With DD-PBE0 on r2SCAN geometries, we obtain for an extra In atom in porous OSG (SiCOH) with CH3:Si = 2:3 (q = +1 e, averaged over the simulation cells) (remark: not checked against measurements; the glass is a bond-switching model) a diffusion barrier for 10 Å of travel starting at the global-minimum site of 0.37 eV. With DD-r2SCAN, we obtain for the C-Si pair (C_N–Si_Al) in AlN (ground-state configuration in each charge state) (remark: not checked against measurements) a minimum principal component of the elastic dipole tensor for q = 0 (positive = expansive) of -0.3 eV, a P2 (q = 0), elastic dipole tensor eigenvalue with P1 ≤ P2 ≤ P3 (positive for expansion) of 0.1 eV and a largest eigenvalue of the defect force-dipole tensor at charge 0 (positive when the defect expands the lattice) of 1.0 eV. With B2GP-PLYP-D3(BJ)//ωB97X-D3(BJ), we obtain for the dissociation of ReBr4 into ReBr3 and Br in the gas phase (remark: not checked against measurements) a bond dissociation energy at 0 K of 2.91 eV. With r2SCAN+rVV10, we obtain for Mg-Ta co-doped wurtzite GaN with 16.7% Mg and 8.33% Ta on the cation sites (unstressed, disorder represented by a single Ga36Mg8Ta4N48 quasirandom cell) (remark: not checked against measurements) a √(C33^D/ρ) of 7.32 km s⁻¹. With RPBE ΔSCF on r2SCAN+rVV10 geometries, we obtain for an N atom (bonded to N) of intact adsorbed N2 on bare RuAl(110) (coverage 1.00 per nm²) (remark: its lab check passed, but had no case like this) a N 1s core-level binding energy relative to EF (calibrated against one experimental peak) of 398.50 eV. With DD-PBE0 on HSE06 geometries, we obtain for a vacancy of P in zinc-blende GaP in F-43m (charge 0, spin 1/2, about Cs symmetry, nucleus: P with 4 Ga at 2.35 to 2.37 Å, 2.35 Å from the atom with the most spin, mean of 2 alike) (remark: this charge is never the stable one; the isotropic part lacks core polarization) an isotropic ³¹P hyperfine coupling constant of 75.1 MHz and a ³¹P anisotropic hyperfine coupling constant b (A∥ = a + 2b) of 12.0 MHz. With LAK + Boltzmann transport with a constant mean free path, we obtain for B2C2Y in P4/mbm, no. 127 (r2SCAN lattice parameters and atomic positions) (remark: not checked against measurements) a transverse orbital magnetoresistance Δρ/ρ at Bλ = 100 T nm (averaged over three axes) of 0.52 %, a transverse orbital magnetoresistance Δρ/ρ at Bλ = 1000 T nm (averaged over three axes) of 18 %, a three-axis-averaged longitudinal orbital magnetoresistance at Bλ = 100 T·nm of 0.21 % and a three-axis-averaged longitudinal orbital magnetoresistance at Bλ = 1000 T·nm of 8.0 %. Calculations on the reaction CH3CH* → CH3C* + H* on Co/Si-terminated CoSi2(110) with RPBE//rev-vdW-DF2 (remark: a much lower path may exist) yield a barrier height from the adsorbed reactant to the transition state of 1.27 eV. With B3LYP-D4/C-PCM with no outer waters, we obtain for the [NiCl3(H2O)3] species in an aqueous medium (octahedral structure, 2S + 1 = 2) (remark: spin-contaminated) an O–H bond length for the most positively charged H of 0.974 Å, a zero-point energy correction of 205.5 kJ mol⁻¹ and a coordination number of Ni of 6. With r2SCAN+rVV10, we obtain for a loss peak (mostly the O-H stretch of weakly hydrogen-bonded OH bonded to Si; the higher in wavenumber of 2 such) in the infrared difference spectrum (after less before, reacting groups only, field normal to the surface, 20 cm-1 line width) of the step O-H* + O-MoCl4* → (O)2MoCl3* + HCl (earlier: MoCl5 binds at O-H and loses Cl as HCl) on amorphous SiO2 with 4.1 OH per nm² (1.5 nm² cell) (remark: not checked against measurements; one small patch, and a learned potential made the glass; the product may have lower forms) an IIR lost per cell (one line of equal height) of 82 km/mol. Calculations on the bimolecular oxidative-addition reaction between RhCl(CO)(g) and NH3(g) producing RhH(NH2)Cl(CO)(g) with ωB97M-V//ωB97X-D3(BJ) (remark: this method missed its lab check on activation energies) yield an activation enthalpy at 298 K relative to the separated reactants on the triplet surface of 122.3 kJ mol⁻¹. With LDA, we obtain for Ca-Zr co-doped wurtzite GaN with 8.33% Ca and 8.33% Zr on the cation sites ((0001) epitaxial film, 0% biaxial strain, alloy modeled by one Ga40Ca4Zr4N48 SQS) (remark: not checked against measurements) a cell parameter a of 3.239 Å and a lattice parameter c of 5.184 Å. Calculations on 2H-WSe2 (space group P63/mmc) doped with 2.0×10²¹ cm⁻³ niobium occupying 12.5% of the tungsten sites (bulk layered crystal, periodic array of neutral dopants, at the undoped r2SCAN+rVV10 lattice, site symmetry -6m2) with r2SCAN+rVV10 (remark: not checked against measurements) yield an interatomic distance from Nb averaged over its first nearest neighbors (1NN) of 2.562 Å, an off-centre displacement of niobium of 0.00 Å and an avg. NN bond length of the replaced host atom (undoped) of 2.533 Å. With r2SCAN+rVV10 on rev-vdW-DF2 geometries, we obtain for an ordered monolayer of the thiol C4H10S (R-SH → RS* + ½ H2, R = butyl) on bare Ta(110) (3.72 molecules per nm², 2 per cell) (remark: this kind of calculation missed its lab check; such changes were mostly too negative) a ΔΦ of -2.32 eV. Calculations on F_O in amorphous In-Ga-Zn-O (In:Ga:Zn = 3:1:2) (defect charge +1, fluoride anion with one Ga–F bond of 2.02 Å and two In–F bonds of 2.21 and 2.59 Å) with r2SCAN (remark: a learned potential made the glass) yield a highest harmonic vibrational frequency of the defect atoms (host fixed) of 360 cm-1 and a net atomic charge of that F from Bader analysis of -0.80 e. With RPBE, we obtain for a Co atom occupying a Si lattice site in RuSi in Pm-3m, no. 221 (remark: not checked against measurements) a formation energy relative to the most stable Co site in the extreme Ru-rich limit, where a native defect has zero formation energy of 0.51 eV, a formation energy relative to the most stable Co site in the extreme Si-rich limit, where a native defect has zero formation energy of 3.00 eV and an E_f − E_f,min for Co sites at mid-range chemical potentials of 1.75 eV. With PBE0-D3(BJ), we obtain for gaseous SnF(OH)3 a Sn-L bond length (L bound through F) of 1.911 Å, a Sn-L bond length (L bound through O) of 1.931 Å, a q(Sn) of the central atom, IAO of 1.97 e and a QTAIM atomic charge q(Sn) at the central atom of 2.53 e. With ωB97X-D3(BJ), we obtain for gaseous BH(NMe2)2⁺ (doublet, cation of: bis(dimethylamino)borane) a lowest Hirshfeld spin population of any NMe2 ligand of 0.49 and a maximum spin population on an individual dimethylamide ligand from Hirshfeld analysis of 0.56. Calculations on the initial uptake of bis(ethylcyclopentadienyl)ruthenium after the inhibitor benzaldehyde (100 Pa; a full layer wherever it stays) on bare Ru(0001) versus methylated amorphous SiO2 (a model of SiOCH), with 2.8 Si-CH3 and 1.4 OH per nm² (gas-phase precursor at a pressure of 10 Pa) with transition-state theory on optB88-vdW//r2SCAN+rVV10 (no better than guessing on published processes) (remark: r2SCAN+rVV10 missed its lab check on sticking probabilities; first steps on ideal surfaces, not a film's selectivity; one patch of a glass that a learned potential made; the limits are for a further step that takes 1 s or no time; the slab may have a lower form; this approach missed its lab check on selectivity; uptake on Ru(0001) is rough; uptake on SiOCH is rough) yield a lower limit of the common logarithm of the Ru(0001)-to-SiOCH uptake-rate ratio at 150 °C of -0.6 and a log10(uptake rate on Ru(0001) / uptake rate on SiOCH) at 150 °C, upper limit of 3.1. Calculations on the gas-phase ion-pair formation e⁻ + OEt → HCHO⁺ + CH3⁻ + e⁻ (parent molecule: ethoxyl radical) with PBE0-D3(BJ)//ωB97X-D3(BJ) (remark: not checked against measurements; a structure keeps a stray imaginary mode) yield a thermochemical reaction threshold ΔE(0 K) of 11.50 eV. Calculations on the gas-phase dissociation GeMe(OMe)2 → Ge(OMe)2 + CH3 with PBE0-D3(BJ)//ωB97X-D3(BJ) (remark: not checked against measurements) yield a bond dissociation energy at 0 K of 1.04 eV. With DD-r2SCAN, we obtain for a substitutional Ir dopant in Si (ground-state configuration in each charge state) (remark: the spin is unsure) a lowest principal value of the force dipole tensor at defect charge q = -1, Fermi level at the top of the valence band (positive when it dilates the crystal) of -8.0 eV, an intermediate principal value of the elastic dipole tensor (positive = expansive) for charge state -1, Fermi level at the VBM of -7.0 eV and a largest principal value of the elastic dipole tensor in charge state -1 with the Fermi level at the VBM (positive for lattice expansion) of 7.8 eV. Calculations on the gas-phase dissociative electron attachment e⁻ + Ga(C5Me5)Me → Ga(C5Me5) + CH3⁻ with B2GP-PLYP-D3(BJ)//ωB97X-D3(BJ) (remark: not checked against measurements) yield a thermochemical reaction threshold ΔE(0 K) of 0.37 eV. Calculations on a N atom occupying an O lattice site in ordered Hf0.5Zr0.5O2 in Pc, no. 7 (polar orthorhombic phase, Hf and Zr in alternate (001) planes, charge +1, at a 3-fold site of O, C1 symmetry, local vibrational mode: the only one) with r2SCAN (remark: may lie within the host's longitudinal optical band) yield a mode kinetic energy fraction on the defect N of 0.44 and a squared amplitude of the normalised mass-weighted eigenvector on one O atom at a distance of 1.54 Å from the defect N of 0.30. With DD-PBE0 on HSE06 geometries, we obtain for a H interstitial defect in beta-N4Si3 in P6_3/m, no. 176 (charge 0, spin 1/2, about C3h symmetry, nucleus: Si with 4 N at 1.73 to 1.74 Å, 3.06 Å from the atom with the most spin, mean of 6 alike) (remark: this charge is never the stable one) a net unpaired spin inside the atomic Voronoi polyhedron of 0.000 electrons. With transition-state theory on optB88-vdW//r2SCAN+rVV10, we obtain for Mo(CO)6 adsorbed on a full inhibitor layer of isopropanol (bound by iPrOH → C3H7O* + ½ H2; 3.9 per nm²), less one molecule per cell, on Mo(110) (clean surface) (1.54 nm² surface unit cell, gas-phase pressure of 10 Pa) (remark: not checked against measurements; with estimated vibrations) a log10 θeq of the intact molecule at 250 °C, neglecting reactions of -9.4. Calculations on a Cl atom (bonded to Al; one of 3 alike) of intact adsorbed AlCl3 on H/Ru(0001) (1 ML, fcc hollow) (θ = 0.99 nm⁻²) with r2SCAN ΔSCF on r2SCAN+rVV10 geometries (remark: not checked against measurements) yield a ΔBE(Cl 2p3/2) vs. Cl bonded to Al in AlCl3(g) (adsorbate-free surface work function Φ added) of -3.54 eV, an initial-state term of ΔEB(Cl 2p3/2) relative to Cl attached to Al in AlCl3 gas, after adding the work function Φ of the adsorbate-free surface of -1.44 eV and an electronic relaxation part of the work-function-corrected chlorine 2p3/2 XPS shift vs. Cl attached to Al in AlCl3 vapour (Φ of the adsorbate-free surface added) of -2.10 eV. With LDA, we obtain for cerium-doped HfO2 in the polar Pca2_1 phase, Ce on 12.5% of cation sites (unstressed, disorder represented by a single Hf28Ce4O64 quasirandom cell) a mean static relative permittivity at constant strain of 23.8, an εa at fixed strain (static, long axis) of 21.1, a constant-strain static dielectric constant, b-axis component of 25.6 and a clamped static relative permittivity along the polar axis c of 24.7. Calculations on the band of the O-H stretch of OH bonded to two Al (the lower in wavenumber of 2 such; 2 modes per cell) at the reacting site before the step O-H* + HfCl4 → O-HfCl3* + HCl on hydroxylated α-Al2O3(0001) slab bearing 15.3 bridging OH per square nanometer of surface (cell area 1.4 nm²) with PBEsol yield an average length of the bonds undergoing the stretching vibration of 0.973 Å. With PBEsol, we obtain for YCoSi2 in Cmcm (r2SCAN structure, axes c < a < b) an areal ballistic conductance for transport normal to the (001) plane of 0.762 ×10¹⁵ S/m², an areal ballistic conductance for transport normal to the (100) plane of 0.629 ×10¹⁵ S/m², an areal ballistic conductance for transport normal to the (010) plane of 0.326 ×10¹⁵ S/m², an areal ballistic conductance for transport normal to the (110) plane of 0.618 ×10¹⁵ S/m², an areal ballistic conductance for transport normal to the (101) plane of 0.705 ×10¹⁵ S/m² and an areal ballistic conductance for transport normal to the (011) plane of 0.747 ×10¹⁵ S/m². With CCSD(T)//ωB97X-D3(BJ), we obtain for gaseous ZnHCl (name: chlorohydridozinc) (remark: not checked against measurements) a vertical IE of 11.55 eV, an IE_ad of 11.33 eV, an electron affinity E(optimized neutral) − E(optimized anion) of 0.21 eV and a first VDE of the corresponding monoanion of 1.32 eV. With ωB97X-D3(BJ), we obtain for gaseous ZnMeI (name: iodo(methyl)zinc) a vibrational zero-point energy of 0.991 eV, a lowest harmonic frequency of 106 cm-1 and a maximum harmonic wavenumber ν̃_max of 3152 cm-1.